Computed values

When the (001) surface of thorium ruthenium germanide (ThRu$_{2}$Ge$_{2}$) (I4/mmm) is calculated with r²SCAN+rVV10, the surface energy is 1.61 J/m2.